Computed values

When the metal atom (of those within 4 Å) whose 1s level changes most at interstitial H (charge +1) in gallium zinc oxide (amorphous, 1 Ga per 2 Zn) is calculated with LAK ΔSCF on r2SCAN geometries (remark: not checked against measurements; a learned potential made the glass; without the cell's charged background, about 0.2 eV higher per unit of positive charge; some sites include a lasting rearrangement of the glass), the mean Zn 2p core-level binding-energy shift over 17 Zn sites (relative to the Zn mean in the defect-free film) is 0.27 eV, the min. ΔBE(Zn 2p) (17 Zn sites, vs. mean Zn BE of the defect-free film) is -0.41 eV and the E_b(Zn 2p, highest of 17 Zn sites) − E_b(Zn 2p, defect-free film mean) is 1.07 eV. We ran r2SCAN ΔSCF on a Zn atom (neighbours O at 1.93, 1.95 and 1.97 Å; H at 1.69 Å; nearest metal Zn at 2.63 Å; 1.69 Å from the defect) at interstitial H (charge -1; as H on metal; nearest metals Zn at 1.7 Å, Zn at 2.0 Å, Zn at 2.4 Å, Zn at 2.5 Å and Zn at 2.9 Å) in gallium zinc oxide (amorphous, 1 Ga per 5 Zn) (remark: not checked against measurements; a learned potential made the glass; usually not the lowest form at this charge; without the cell's charged background, about 0.2 eV higher per unit of positive charge) and found that its Zn 2p core-level binding energy shift relative to the Zn average in the defect-free film is -0.17 eV.